Computed values

compound; case; theory; remark; result
Ga-doped wurtzite Al0.67Sc0.33N with Ga on 16.7% of cation sites; (0001) film at 0% biaxial strain, one quasi-random Al24Sc16Ga8N48 cell, single domain; r2SCAN+rVV10; not checked against measurements; "piezoelectric coefficient e33 2.34 C m⁻²; piezoelectric coefficient e31 -0.71 C m⁻²; piezoelectric coefficient e15 -0.25 C m⁻²; effective piezoelectric stress coefficient e31,f of a clamped film -2.13 C m⁻²"
vacancy-compensated Mg-doped wurtzite Al0.67Sc0.33N (Mg on 6.25% of cation sites, vacancies on 2.08% of N sites); stress-free, one quasi-random Al29Sc16Mg3N47 cell, single domain; HSE06; not checked against measurements; "piezoelectric coefficient e33 2.66 C m⁻²; piezoelectric coefficient e31 -0.66 C m⁻²; piezoelectric coefficient e15 -0.25 C m⁻²; effective piezoelectric stress coefficient e31,f of a clamped film -2.49 C m⁻²"
Pca2₁ HfO2 with 6.25% Dy on cation sites, compensated by vacancies on 1.56% of O sites; stress-free, one quasi-random Hf30Dy2O63 cell, single domain, axis 1 the long one and 3 along the polarization as counted from fluorite; PBEsol; not checked against measurements; "piezoelectric coefficient e33 -1.29 C m⁻²; piezoelectric coefficient e31 -1.33 C m⁻²; piezoelectric coefficient e32 -1.35 C m⁻²; piezoelectric coefficient e15 -0.19 C m⁻²; piezoelectric coefficient e24 0.65 C m⁻²"
Sc-doped wurtzite AlN with Sc on 25% of cation sites; (0001) film at +3% biaxial strain, one quasi-random Al36Sc12N48 cell, single domain; r2SCAN+rVV10; not checked against measurements; "piezoelectric coefficient e33 3.21 C m⁻²; piezoelectric coefficient e31 -0.63 C m⁻²; piezoelectric coefficient e15 -0.08 C m⁻²; effective piezoelectric stress coefficient e31,f of a clamped film -2.93 C m⁻²"
polar orthorhombic (Pca21) Hf0.5Zr0.5O2 with Y on 6.25% of the cation sites and compensating vacancies on 1.56% of the O sites; (111) film at +2% biaxial strain, one quasi-random Hf15Zr15Y2O63 cell, single domain, axis 1 the long one and 3 along the polarization as counted from fluorite; r²SCAN; not checked against measurements; "piezoelectric coefficient e33 -1.33 C m⁻²; piezoelectric coefficient e31 -2.70 C m⁻²; piezoelectric coefficient e32 -1.99 C m⁻²; piezoelectric coefficient e15 -0.42 C m⁻²; piezoelectric coefficient e24 0.68 C m⁻²"
Pca2₁ HfO2 with 3.12% Sr on cation sites, compensated by vacancies on 1.56% of O sites; (111) film at -3% biaxial strain, one quasi-random Hf31SrO63 cell, single domain, axis 1 the long one and 3 along the polarization as counted from fluorite; r2SCAN+rVV10; not checked against measurements; "piezoelectric coefficient e33 -2.26 C m⁻²; piezoelectric coefficient e31 -1.17 C m⁻²; piezoelectric coefficient e32 -1.90 C m⁻²; piezoelectric coefficient e15 -0.12 C m⁻²; piezoelectric coefficient e24 0.65 C m⁻²"
wurtzite AlN co-doped with Si on 8.33% of cation sites and C on 8.33% of anion sites; stress-free, one quasi-random Al44Si4C4N44 cell, single domain; PBEsol; not checked against measurements; "piezoelectric coefficient e33 1.62 C m⁻²; piezoelectric coefficient e31 -0.63 C m⁻²; piezoelectric coefficient e15 -0.32 C m⁻²; effective piezoelectric stress coefficient e31,f of a clamped film -1.12 C m⁻²"
wurtzite GaN alloyed with Ca and Ta at 8.33% and 4.17% of the cation sites, respectively; stress-free, one quasi-random Ga42Ca4Ta2N48 cell, single domain; LDA; not checked against measurements; "piezoelectric coefficient e33 1.04 C m⁻²; piezoelectric coefficient e31 -0.47 C m⁻²; piezoelectric coefficient e15 -0.32 C m⁻²; effective piezoelectric stress coefficient e31,f of a clamped film -0.84 C m⁻²"
ZrO2:(La,F) in the polar Pca2₁ phase, 12.5% cation-site La and 6.25% anion-site F; stress-free, one quasi-random Zr28La4O60F4 cell, single domain, axis 1 the long one and 3 along the polarization as counted from fluorite; LDA; not checked against measurements; "piezoelectric coefficient e33 -1.43 C m⁻²; piezoelectric coefficient e31 -1.01 C m⁻²; piezoelectric coefficient e32 -1.23 C m⁻²; piezoelectric coefficient e15 -0.08 C m⁻²; piezoelectric coefficient e24 0.66 C m⁻²"
wurtzite GaN with Y on 16.7% of the cation sites; (0001) film at -1% biaxial strain, one quasi-random Ga40Y8N48 cell, single domain; r²SCAN; not checked against measurements; "piezoelectric coefficient e33 1.07 C m⁻²; piezoelectric coefficient e31 -0.62 C m⁻²; piezoelectric coefficient e15 -0.40 C m⁻²; effective piezoelectric stress coefficient e31,f of a clamped film -1.03 C m⁻²"
polar o-ZrO2 with 6.25% of the cations replaced by Ti; (111) film at +1% biaxial strain, one quasi-random Zr30Ti2O64 cell, single domain, axis 1 the long one and 3 along the polarization as counted from fluorite; r²SCAN; not checked against measurements; "piezoelectric coefficient e33 -1.78 C m⁻²; piezoelectric coefficient e31 -3.18 C m⁻²; piezoelectric coefficient e32 -2.35 C m⁻²; piezoelectric coefficient e15 -0.55 C m⁻²; piezoelectric coefficient e24 0.72 C m⁻²"
Pca2₁ HfO2 with 6.25% Ni on cation sites, compensated by vacancies on 3.12% of O sites; stress-free, one quasi-random Hf30Ni2O62 cell, single domain, axis 1 the long one and 3 along the polarization as counted from fluorite; PBEsol; not checked against measurements; "piezoelectric coefficient e33 -0.86 C m⁻²; piezoelectric coefficient e31 -0.97 C m⁻²; piezoelectric coefficient e32 -1.07 C m⁻²; piezoelectric coefficient e15 -0.08 C m⁻²; piezoelectric coefficient e24 0.62 C m⁻²"
In-doped wurtzite AlN with In on 8.33% of cation sites; (0001) film at +1% biaxial strain, one quasi-random Al44In4N48 cell, single domain; r²SCAN; not checked against measurements; "piezoelectric coefficient e33 1.57 C m⁻²; piezoelectric coefficient e31 -0.51 C m⁻²; piezoelectric coefficient e15 -0.25 C m⁻²; effective piezoelectric stress coefficient e31,f of a clamped film -0.98 C m⁻²"
Sc-doped wurtzite GaN with Sc on 29.2% of cation sites; stress-free, one quasi-random Ga34Sc14N48 cell, single domain; r2SCAN+rVV10; not checked against measurements; "piezoelectric coefficient e33 1.58 C m⁻²; piezoelectric coefficient e31 -0.53 C m⁻²; piezoelectric coefficient e15 -0.27 C m⁻²; effective piezoelectric stress coefficient e31,f of a clamped film -1.29 C m⁻²"
La-doped wurtzite Ga0.75Sc0.25N with La on 4.17% of cation sites; stress-free, one quasi-random Ga34Sc12La2N48 cell, single domain; r²SCAN; not checked against measurements; "piezoelectric coefficient e33 1.55 C m⁻²; piezoelectric coefficient e31 -0.50 C m⁻²; piezoelectric coefficient e15 -0.31 C m⁻²; effective piezoelectric stress coefficient e31,f of a clamped film -1.21 C m⁻²"
wurtzite Al0.75Sc0.25N co-doped with Ca on 2.08% of cation sites and O on 2.08% of anion sites; stress-free, one quasi-random Al35Sc12CaN47O cell, single domain; PBEsol; not checked against measurements; "piezoelectric coefficient e33 2.41 C m⁻²; piezoelectric coefficient e31 -0.75 C m⁻²; piezoelectric coefficient e15 -0.31 C m⁻²; effective piezoelectric stress coefficient e31,f of a clamped film -2.16 C m⁻²"